Calculated properties

Calculations on Cs2Na2Mg4AsP3 in I4mm with r²SCAN yield a mean electron mass of 0.22 m_e.

With GGA-PBEsol, we obtain for Ba3AsBr3 in Pm-3m a mean electron mass of 0.36 m_e.

Calculations on Y₂SSe₂ in Immm, #71 with mTASK yield a mean electron mass of 0.53 m_e.

Calculations on SrAl₂Ge₂O₈ in P3̄, #147 with r²SCAN yield a mean electron mass of 0.44 m_e.

Calculations on Pb₅S₂Se₂Te in R3m, #160 with r2SCAN+rVV10 (remark: doubtful) yield a mean electron mass of 0.15 m_e.

With MGGAC, we obtain for Sr2Ge in Fm-3m a mean electron mass of 0.56 m_e.

With PBEsol+D3, we obtain for NaBa₂TlI₆ in R3, #146 a mean electron mass of 0.91 m_e.

With vdW-DF3-opt2, we obtain for BaCa2PSb in P4mm a mean electron mass of 0.47 m_e.

With GGA-PBEsol, we obtain for CdBeZn₂S₄ in R3m, #160 a mean electron mass of 0.19 m_e.

Calculations on CsBa₂O₆I in R3, #146 with r²SCAN yield a mean electron mass of 0.59 m_e.

With OFR2, we obtain for CaMg₂Al₆C₆ in P3̄1m, #162 a mean electron mass of 0.42 m_e.

Calculations on distrontium silicate (Sr₂SiO₄) in I4/mmm, #139 with GGA-PBEsol yield a mean electron mass of 0.53 m_e.

Calculations on Ba₃MgO₄ in Pm3̄m, #221 with TASK yield a mean electron mass of 0.37 m_e.

With HSE, we obtain for RbLi₂Sb in R3̄m, #166 a mean electron mass of 0.23 m_e.

Calculations on B₄NP₂As in Pm, #6 with HSE (remark: doubtful) yield a mean electron mass of 0.50 m_e.

Calculations on CaMg₂P₂ in P3̄m1, #164 with r2SCAN+rVV10 yield a mean electron mass of 0.41 m_e.